| compound | symmetry | system | functional | remark | result |
|---|---|---|---|---|---|
| Mo | Im-3m | substitutional nickel dopant | optB86b-vdW on r2SCAN geometries | not checked against measurements | dissolution energy of Ni, referenced to bulk Ni 0.78 eV |
| Au | Fm-3m | O–vacancy complex, O neighboring 3 Au, incl. vacancy formation, μ_O from O2(g) | r2SCAN | not checked against measurements | solution energy E_sol excluding zero-point energy 1.23 eV; ZPE-corrected solution energy 1.24 eV |
| one Mo interstitial in carbon-doped oxide (SiCOH) with one in four bridges being CH2 | - | +2 charge state, Fermi level at the middle of the gap, averaged over supercells using the most stable site in each | r2SCAN | not checked against measurements; the glass is a bond-switching model | dissolution energy relative to bulk Mo 6.29 eV; solution energy relative to a free Mo atom 0.68 eV |
| interstitial Zn in amorphous Ta2N | - | starting positions at the largest voids, after relaxation, mean over sites | r2SCAN | not checked against measurements; a learned potential made the glass; the glass settled further at some sites | dissolution energy relative to bulk Zn 0.11 eV |